Relaxed structures from a DFT study of the reaction O-Hf(C5H5)(NMe2)2* + O → O-HfO(C5H5)(NMe2)* + NMe2 (ligand's substitution by a radical; following O-H* + HfCp(NMe2)3 → O-Hf(C5H5)(NMe2)2* + HNMe2; the grafted Hf is bonded to one O of the surface) on α-cristobalite SiO2(101) with 4.9 single silanols per nm²

They can include metastable forms, forms that only their symmetry keeps from distorting, and reference structures, such as a clean host or a free molecule. Many lattices were held, and may come from another functional. Learned potentials proposed many of the starting structures, and made any amorphous part.

A slab (7 C, 26 H, 1 Hf, 1 N, 65 O and 32 Si atoms, net moment 1 μB), relaxed in r2SCAN+rVV10 with the first 40 atoms held:
132
Lattice="12.8567 0 0 -2.0524 12.6918 0 0 0 25" pbc="T T F"
H 7.08 2.814 6
H 3.353 5.987 6
H -0.375 9.16 6
H 8.755 12.333 6
H 1.73 0.184 6.474
H 10.859 3.357 6.474
H 7.132 6.53 6.474
H 3.405 9.703 6.474
O 5.86 1.102 7.332
O 2.133 4.275 7.332
O 11.262 7.448 7.332
O 7.535 10.621 7.332
Si 6.589 2.542 7.355
Si 2.862 5.715 7.355
Si -0.866 8.888 7.355
Si 8.264 12.061 7.355
Si 2.254 0.294 7.843
O 9.266 0.518 7.774
Si 11.383 3.467 7.843
O 5.539 3.691 7.774
Si 7.656 6.64 7.843
O 1.812 6.864 7.774
Si 3.929 9.813 7.843
O 10.942 10.037 7.774
O 0 2.816 7.898
O 9.129 5.989 7.898
O 5.402 9.162 7.898
O 1.675 12.335 7.898
Si 5.232 0.017 8.345
O 2.383 1.84 8.29
Si 1.505 3.19 8.345
O 11.512 5.013 8.29
Si 10.634 6.363 8.345
O 7.785 8.186 8.29
Si 6.907 9.536 8.345
O 4.058 11.358 8.29
O 7.806 2.577 8.414
O 4.078 5.75 8.414
O 0.351 8.923 8.414
O 9.48 12.096 8.414
Si 9.103 1.72 8.849
Si 10.774 11.241 8.848
O 10.409 2.671 8.867
Si 5.381 4.895 8.851
O 6.682 5.851 8.865
Si 1.65 8.065 8.858
O 2.955 9.018 8.867
O -0.77 12.183 8.87
O 1.563 3.803 9.834
O 10.685 7.004 9.824
O 6.972 10.17 9.822
O 5.236 0.62 9.852
O 8.862 1.154 10.34
O 10.5 10.684 10.34
O 5.209 4.332 10.354
O 1.452 7.501 10.363
O 0.153 2.072 11.221
O 9.281 5.267 11.198
O 5.483 8.487 11.187
Si 6.288 9.892 11.246
Si 4.626 0.368 11.332
Si 0.919 3.498 11.28
Si 10.036 6.698 11.261
O 1.778 11.646 11.308
O -0.128 4.694 11.599
O 8.986 7.871 11.618
O 5.276 11.099 11.573
O 3.636 1.578 11.733
Si 9.414 1.316 11.852
Si 5.706 4.543 11.881
Si 1.923 7.673 11.905
Si 11.029 10.832 11.857
O 10.883 0.671 11.959
O -0.36 10.171 11.954
O 7.181 3.931 12.115
O 3.413 7.088 12.12
O 9.546 2.87 12.284
O 5.817 6.111 12.273
Si 4.958 7.473 12.344
O 5.813 0.344 12.437
Si 12.396 1.083 12.365
O 2.064 3.534 12.417
Si 8.735 4.262 12.356
O 11.194 6.706 12.393
O 1.997 9.223 12.355
O 7.435 9.866 12.389
Si 1.147 10.601 12.375
O -1.695 12.364 12.356
Si -0.354 5.811 12.746
Si 8.754 9.005 12.747
O 8.398 0.529 12.833
Si 3.422 2.748 12.847
O 4.67 3.777 12.841
O 0.906 6.827 12.846
O 10.025 10.006 12.836
Si 5.101 12.192 12.757
O 12.481 1.84 13.784
O 8.967 4.985 13.805
O 5.165 8.21 13.795
O 1.157 11.262 13.841
H 9.878 4.937 14.136
H 6.072 8.185 14.134
H 4.938 10.445 14.117
H -0.454 4.124 14.202
O -0.698 5.062 14.153
O 8.442 8.29 14.181
O 4.981 11.41 14.178
H 8.701 7.362 14.256
O 3.318 2.191 14.354
H 0.262 1.404 14.456
H 2.499 1.694 14.627
H -0.976 8.926 14.606
O 1.33 0.668 15.222
C -0.87 9.464 15.54
Hf 0.176 11.765 15.464
H 10.119 10.693 15.599
H 3.323 11.786 15.712
H 5.478 0.855 15.822
C 11.053 10.408 16.063
H 1.093 8.76 16.304
C 0.212 9.375 16.436
C 3.115 12.636 16.358
N 3.77 0.049 16.672
H 3.593 2.072 17.027
C -1.289 10.897 17.285
H 3.713 12.576 17.277
C -0.035 10.271 17.511
C 3.434 1.125 17.564
H 2.385 1.076 17.856
H -1.762 11.635 17.919
H 4.088 1.117 18.444
H 0.604 10.421 18.371

A slab (9 C, 32 H, 1 Hf, 2 N, 64 O and 32 Si atoms), relaxed in r2SCAN+rVV10 with the first 40 atoms held:
140
Lattice="12.8567 0 0 -2.0524 12.6918 0 0 0 27.5" pbc="T T F"
H 7.08 2.814 6
H 3.353 5.987 6
H -0.375 9.16 6
H 8.755 12.333 6
H 1.73 0.184 6.474
H 10.859 3.357 6.474
H 7.132 6.53 6.474
H 3.405 9.703 6.474
O 5.86 1.102 7.332
O 2.133 4.275 7.332
O 11.262 7.448 7.332
O 7.535 10.621 7.332
Si 6.589 2.542 7.355
Si 2.862 5.715 7.355
Si -0.866 8.888 7.355
Si 8.264 12.061 7.355
Si 2.254 0.294 7.843
O 9.266 0.518 7.774
Si 11.383 3.467 7.843
O 5.539 3.691 7.774
Si 7.656 6.64 7.843
O 1.812 6.864 7.774
Si 3.929 9.813 7.843
O 10.942 10.037 7.774
O 0 2.816 7.898
O 9.129 5.989 7.898
O 5.402 9.162 7.898
O 1.675 12.335 7.898
Si 5.232 0.017 8.345
O 2.383 1.84 8.29
Si 1.505 3.19 8.345
O 11.512 5.013 8.29
Si 10.634 6.363 8.345
O 7.785 8.186 8.29
Si 6.907 9.536 8.345
O 4.058 11.358 8.29
O 7.806 2.577 8.414
O 4.078 5.75 8.414
O 0.351 8.923 8.414
O 9.48 12.096 8.414
Si 9.109 1.722 8.851
O 10.409 2.678 8.866
Si 5.376 4.891 8.861
O 6.681 5.846 8.866
Si 1.649 8.065 8.854
O 2.955 9.018 8.867
Si 10.778 11.239 8.851
O -0.773 12.19 8.867
O 5.222 0.62 9.85
O 1.536 3.874 9.797
O 10.665 7.006 9.824
O 6.957 10.167 9.824
O 10.548 10.67 10.345
O 8.935 1.157 10.355
O 5.183 4.335 10.371
O 1.441 7.489 10.351
O 0.138 2.146 11.174
Si 0.876 3.591 11.232
O 9.18 5.354 11.223
O 5.469 8.507 11.22
Si 4.6 0.394 11.328
Si 9.987 6.759 11.259
Si 6.267 9.92 11.253
O 1.746 11.68 11.352
O -0.189 4.759 11.576
O 8.98 7.975 11.596
O 5.259 11.143 11.553
O 3.605 1.614 11.693
Si 9.42 1.383 11.885
Si 5.646 4.534 11.915
Si 1.908 7.683 11.89
Si 11.053 10.865 11.871
O 10.902 0.798 12.136
O 3.39 7.082 12.115
O -0.349 10.207 12.063
O 7.126 3.935 12.155
Si 12.46 1.148 12.341
O 9.513 2.95 12.268
O 2.044 3.65 12.336
O 5.766 6.104 12.301
O 2.017 9.234 12.31
O -1.661 12.431 12.258
O 5.798 0.402 12.421
Si 8.672 4.322 12.373
O 11.14 6.754 12.396
Si 4.927 7.481 12.359
O 7.407 9.928 12.401
Si 1.175 10.614 12.44
Si -0.401 5.872 12.734
Si 5.086 12.244 12.734
O 8.381 0.584 12.827
Si 3.321 2.763 12.807
O 0.873 6.865 12.835
Si 8.743 9.085 12.752
O 9.996 10.106 12.843
O 4.613 3.749 12.882
O -0.135 1.891 13.773
O 8.909 5.029 13.828
O 5.107 8.217 13.812
O 1.317 11.205 13.918
H 0.804 1.966 14.033
O -0.742 5.128 14.146
H 4.861 10.507 14.094
O 2.819 2.158 14.21
H -0.444 4.212 14.229
H 9.821 4.988 14.154
H 8.707 7.421 14.247
H 6.006 8.211 14.172
O 8.433 8.345 14.171
O 4.963 11.467 14.156
H 1.348 0.01 14.915
H 3.246 1.492 14.864
H 10.718 11.676 14.922
H 3.035 8.846 15.217
H 5.698 0.458 15.328
C -1.394 12.155 15.574
H 5.27 2.126 15.743
Hf 1.263 11.341 15.891
C 5.183 1.078 16.067
C 2.738 9.363 16.121
H 0.14 0.213 16.19
N 3.779 0.682 16.185
H 4.316 10.928 16.338
N -0.68 11.178 16.384
H 10.515 9.894 16.506
H 0.862 8.315 16.707
C 3.422 10.453 16.718
C 1.597 9.083 16.91
H 5.717 0.982 17.025
H 3.145 2.545 16.968
C 3.11 1.474 17.214
C -1.598 10.376 17.158
H 2.061 1.181 17.305
H -1.071 9.594 17.705
C 2.707 10.838 17.877
H 10.705 10.99 17.884
C 1.582 9.994 17.997
H 3.587 1.344 18.198
H 2.967 11.651 18.542
H 0.831 10.051 18.772

A slab (7 C, 26 H, 1 Hf, 1 N, 65 O and 32 Si atoms, net moment 1 μB), relaxed in r2SCAN+rVV10 with the first 40 atoms held:
132
Lattice="12.8567 0 0 -2.0524 12.6918 0 0 0 27.5" pbc="T T F"
H 7.08 2.814 6
H 3.353 5.987 6
H -0.375 9.16 6
H 8.755 12.333 6
H 1.73 0.184 6.474
H 10.859 3.357 6.474
H 7.132 6.53 6.474
H 3.405 9.703 6.474
O 5.86 1.102 7.332
O 2.133 4.275 7.332
O 11.262 7.448 7.332
O 7.535 10.621 7.332
Si 6.589 2.542 7.355
Si 2.862 5.715 7.355
Si -0.866 8.888 7.355
Si 8.264 12.061 7.355
Si 2.254 0.294 7.843
O 9.266 0.518 7.774
Si 11.383 3.467 7.843
O 5.539 3.691 7.774
Si 7.656 6.64 7.843
O 1.812 6.864 7.774
Si 3.929 9.813 7.843
O 10.942 10.037 7.774
O 0 2.816 7.898
O 9.129 5.989 7.898
O 5.402 9.162 7.898
O 1.675 12.335 7.898
Si 5.232 0.017 8.345
O 2.383 1.84 8.29
Si 1.505 3.19 8.345
O 11.512 5.013 8.29
Si 10.634 6.363 8.345
O 7.785 8.186 8.29
Si 6.907 9.536 8.345
O 4.058 11.358 8.29
O 7.806 2.577 8.414
O 4.078 5.75 8.414
O 0.351 8.923 8.414
O 9.48 12.096 8.414
Si 5.381 4.895 8.85
Si 10.773 11.241 8.847
Si 9.104 1.72 8.85
O 10.41 2.671 8.867
O 6.682 5.852 8.864
Si 1.649 8.064 8.857
O 2.954 9.018 8.867
O -0.77 12.182 8.87
O 1.562 3.799 9.836
O 10.692 7.008 9.821
O 6.965 10.173 9.823
O 5.231 0.614 9.853
O 8.876 1.153 10.344
O 10.492 10.685 10.338
O 5.212 4.333 10.353
O 1.453 7.493 10.36
O 0.185 2.056 11.245
O 9.3 5.258 11.188
O 5.483 8.492 11.19
Si 4.632 0.376 11.339
Si 0.935 3.492 11.29
Si 10.046 6.692 11.258
Si 6.292 9.894 11.252
O 1.785 11.653 11.344
O -0.123 4.679 11.614
O 8.986 7.856 11.617
O 5.285 11.099 11.6
O 3.645 1.589 11.732
Si 11.036 10.814 11.85
Si 9.435 1.317 11.854
Si 5.72 4.547 11.875
Si 1.931 7.662 11.899
O -0.352 10.15 11.919
O 10.905 0.674 11.967
O 7.195 3.932 12.1
O 3.421 7.074 12.108
O 9.563 2.871 12.285
Si 8.748 4.26 12.348
O 5.835 6.116 12.264
Si 4.962 7.47 12.341
O 2.011 9.214 12.344
O 5.832 0.367 12.428
Si 12.421 1.067 12.383
O 2.083 3.544 12.423
O 11.204 6.703 12.389
O 7.445 9.859 12.389
Si 1.143 10.581 12.376
O -1.681 12.339 12.372
Si -0.346 5.808 12.749
Si 8.76 8.99 12.746
O 8.421 0.533 12.839
O 4.688 3.789 12.84
O 0.916 6.82 12.845
O 10.036 9.985 12.831
Si 5.112 12.212 12.765
Si 3.442 2.756 12.853
O 12.509 1.803 13.813
O 8.975 4.991 13.795
O 5.154 8.202 13.796
O 1.109 11.192 13.862
H 9.883 4.942 14.132
H 6.06 8.187 14.138
H 4.893 10.496 14.149
H -0.433 4.146 14.234
O -0.695 5.077 14.166
H 8.69 7.341 14.245
O 8.452 8.276 14.181
O 4.976 11.458 14.203
O 3.359 2.201 14.356
H 0.316 1.395 14.473
H 2.556 1.688 14.656
H -1.142 8.913 14.659
O 1.419 0.698 15.261
H 10.01 10.815 15.494
Hf 0.124 11.721 15.473
C -1.051 9.481 15.576
C 10.901 10.495 16.017
H 3.812 12.013 16.084
H 2.857 10.541 16.299
H 4.471 1.606 16.514
H 0.819 8.692 16.471
C -0.025 9.367 16.529
C 3.04 11.537 16.707
N 1.842 12.327 16.689
C -1.481 10.998 17.248
C 4.012 0.946 17.268
H 3.026 1.357 17.486
C -0.276 10.317 17.56
H 3.434 11.459 17.728
H 10.919 11.79 17.825
H 4.65 0.932 18.158
H 0.321 10.459 18.451

A slab (7 C, 26 H, 1 Hf, 1 N, 65 O and 32 Si atoms, net moment 1 μB), relaxed in r2SCAN+rVV10 with the first 40 atoms held:
132
Lattice="12.8567 0 0 -2.0524 12.6918 0 0 0 27.5" pbc="T T F"
H 7.08 2.814 6
H 3.353 5.987 6
H -0.375 9.16 6
H 8.755 12.333 6
H 1.73 0.184 6.474
H 10.859 3.357 6.474
H 7.132 6.53 6.474
H 3.405 9.703 6.474
O 5.86 1.102 7.332
O 2.133 4.275 7.332
O 11.262 7.448 7.332
O 7.535 10.621 7.332
Si 6.589 2.542 7.355
Si 2.862 5.715 7.355
Si -0.866 8.888 7.355
Si 8.264 12.061 7.355
Si 2.254 0.294 7.843
O 9.266 0.518 7.774
Si 11.383 3.467 7.843
O 5.539 3.691 7.774
Si 7.656 6.64 7.843
O 1.812 6.864 7.774
Si 3.929 9.813 7.843
O 10.942 10.037 7.774
O 0 2.816 7.898
O 9.129 5.989 7.898
O 5.402 9.162 7.898
O 1.675 12.335 7.898
Si 5.232 0.017 8.345
O 2.383 1.84 8.29
Si 1.505 3.19 8.345
O 11.512 5.013 8.29
Si 10.634 6.363 8.345
O 7.785 8.186 8.29
Si 6.907 9.536 8.345
O 4.058 11.358 8.29
O 7.806 2.577 8.414
O 4.078 5.75 8.414
O 0.351 8.923 8.414
O 9.48 12.096 8.414
Si 1.649 8.062 8.848
Si 10.773 11.238 8.842
Si 9.111 1.72 8.857
O 10.409 2.68 8.864
Si 5.378 4.891 8.854
O 6.68 5.85 8.865
O 2.952 9.019 8.869
O -0.773 12.186 8.872
O 5.231 0.665 9.817
O 1.557 3.833 9.824
O 10.696 7.016 9.816
O 6.882 10.171 9.842
O 5.203 4.305 10.35
O 1.446 7.443 10.327
O 10.494 10.652 10.32
O 8.987 1.147 10.366
O 0.216 2.095 11.246
O 9.269 5.304 11.183
Si 4.651 0.421 11.302
Si 0.942 3.545 11.28
Si 10.042 6.724 11.253
Si 6.318 9.937 11.341
O 1.87 11.667 11.333
O 5.542 8.515 11.356
O -0.126 4.707 11.639
O 9.009 7.905 11.614
O 3.605 1.592 11.679
Si 1.978 7.63 11.843
O -0.265 10.133 11.798
Si -1.737 10.784 11.8
O 5.326 11.117 11.814
Si 9.502 1.362 11.892
Si 5.723 4.501 11.873
O 3.447 6.993 12.029
O 7.205 3.887 12.076
O 10.979 0.752 12.154
O 2.112 9.19 12.218
O -1.582 12.332 12.244
O 5.887 0.529 12.327
O 9.616 2.931 12.265
Si 8.741 4.284 12.334
O 5.852 6.066 12.253
Si 1.224 10.538 12.299
Si 12.546 1.05 12.369
O 2.094 3.596 12.41
O 11.203 6.728 12.381
Si 4.964 7.409 12.391
O 7.555 9.942 12.39
Si -0.337 5.867 12.748
Si 3.415 2.738 12.819
O 4.7 3.723 12.849
O 0.943 6.853 12.826
Si 8.839 9.037 12.759
O 10.15 9.994 12.835
Si 5.098 12.352 12.847
O 8.472 0.599 12.864
O 8.935 5.017 13.785
O 1.171 11.048 13.813
O 0 1.675 13.854
O 5 7.978 13.914
H 0.951 1.776 14.046
H 9.835 4.976 14.139
O -0.682 5.193 14.197
H 8.68 7.371 14.225
O 8.561 8.33 14.198
O 3.065 2.104 14.262
H 5.85 8.279 14.254
O 4.756 11.84 14.342
H -0.268 4.342 14.377
H 3.751 1.524 14.733
H 4.135 12.451 14.816
H 10.802 12.198 15.138
H -1.233 10.62 15.248
H 3.182 8.764 15.333
O 4.657 0.44 15.51
Hf 1.689 11.539 15.627
C -1.483 11.528 15.797
H 0.665 8.499 16.245
C 2.732 9.306 16.156
N -0.299 12.21 16.25
H 0.811 1.362 16.488
C 1.418 9.168 16.641
H 10.722 11.282 16.647
H 4.403 10.649 16.795
C 3.387 10.307 16.94
C 1.502 0.701 17.029
H 2.431 1.23 17.237
C 1.244 10.092 17.707
C 2.469 10.786 17.898
H 1.005 0.426 17.971
H 0.348 10.212 18.303
H 2.66 11.562 18.626

A slab (7 C, 26 H, 1 Hf, 1 N, 65 O and 32 Si atoms, net moment 1 μB), relaxed in r2SCAN+rVV10 with the first 40 atoms held:
132
Lattice="12.8567 0 0 -2.0524 12.6918 0 0 0 27.5" pbc="T T F"
H 7.08 2.814 6
H 3.353 5.987 6
H -0.375 9.16 6
H 8.755 12.333 6
H 1.73 0.184 6.474
H 10.859 3.357 6.474
H 7.132 6.53 6.474
H 3.405 9.703 6.474
O 5.86 1.102 7.332
O 2.133 4.275 7.332
O 11.262 7.448 7.332
O 7.535 10.621 7.332
Si 6.589 2.542 7.355
Si 2.862 5.715 7.355
Si -0.866 8.888 7.355
Si 8.264 12.061 7.355
Si 2.254 0.294 7.843
O 9.266 0.518 7.774
Si 11.383 3.467 7.843
O 5.539 3.691 7.774
Si 7.656 6.64 7.843
O 1.812 6.864 7.774
Si 3.929 9.813 7.843
O 10.942 10.037 7.774
O 0 2.816 7.898
O 9.129 5.989 7.898
O 5.402 9.162 7.898
O 1.675 12.335 7.898
Si 5.232 0.017 8.345
O 2.383 1.84 8.29
Si 1.505 3.19 8.345
O 11.512 5.013 8.29
Si 10.634 6.363 8.345
O 7.785 8.186 8.29
Si 6.907 9.536 8.345
O 4.058 11.358 8.29
O 7.806 2.577 8.414
O 4.078 5.75 8.414
O 0.351 8.923 8.414
O 9.48 12.096 8.414
Si 9.102 1.72 8.849
Si 10.773 11.24 8.849
O 10.409 2.67 8.867
Si 5.38 4.894 8.851
O 6.682 5.851 8.865
Si 1.649 8.065 8.859
O 2.955 9.018 8.867
O -0.77 12.183 8.87
O 1.565 3.806 9.832
O 10.686 7.003 9.824
O 6.973 10.169 9.822
O 5.236 0.617 9.853
O 8.859 1.152 10.339
O 10.501 10.683 10.341
O 5.208 4.33 10.353
O 1.451 7.505 10.366
O 0.158 2.069 11.216
O 9.286 5.265 11.2
O 5.488 8.482 11.186
Si 6.292 9.887 11.247
Si 4.63 0.363 11.334
Si 0.922 3.496 11.278
Si 10.04 6.696 11.263
O 1.783 11.64 11.311
O -0.126 4.69 11.6
O 8.99 7.869 11.623
O 5.278 11.093 11.576
O 3.639 1.572 11.737
Si 9.415 1.312 11.849
O 10.885 0.669 11.949
Si 5.708 4.539 11.879
Si 1.923 7.671 11.908
Si 11.031 10.831 11.858
O -0.358 10.171 11.956
O 7.184 3.927 12.109
O 3.415 7.087 12.116
O 9.548 2.865 12.281
O 5.818 6.107 12.272
Si 4.96 7.469 12.342
O 5.817 0.339 12.439
Si 12.397 1.083 12.359
O 2.069 3.532 12.413
Si 8.738 4.257 12.354
O 11.199 6.704 12.394
O 1.996 9.219 12.367
O 7.438 9.862 12.391
Si 1.148 10.599 12.38
O -1.693 12.364 12.356
Si -0.351 5.806 12.748
O 8.403 0.523 12.833
Si 3.425 2.746 12.847
O 4.676 3.772 12.841
O 0.91 6.82 12.849
Si 8.758 9.004 12.751
O 10.027 10.006 12.839
Si 5.105 12.187 12.758
O 12.476 1.843 13.777
O 8.967 4.977 13.806
O 5.166 8.206 13.793
O 1.155 11.265 13.844
H 9.877 4.929 14.138
H 6.073 8.182 14.133
H 4.938 10.443 14.121
H -0.459 4.116 14.197
O -0.697 5.056 14.154
O 8.446 8.291 14.187
O 4.987 11.407 14.182
H 8.706 7.363 14.264
H 0.257 1.41 14.45
O 3.317 2.195 14.356
H 2.495 1.701 14.627
H -0.918 8.91 14.66
O 1.327 0.678 15.217
Hf 0.184 11.783 15.469
C -0.831 9.47 15.583
H 10.141 10.675 15.591
H 3.335 11.874 15.665
H 5.442 0.945 15.775
C 11.074 10.413 16.072
C 5.171 0.026 16.316
H 1.132 8.812 16.387
C 0.241 9.417 16.494
N 3.778 0.093 16.659
H 3.556 2.108 17.034
H 3.738 12.672 17.221
C -1.292 10.935 17.291
C -0.032 10.334 17.546
C 3.432 1.153 17.566
H 2.391 1.073 17.88
H -1.783 11.682 17.9
H 4.104 1.155 18.432
H 0.595 10.512 18.409
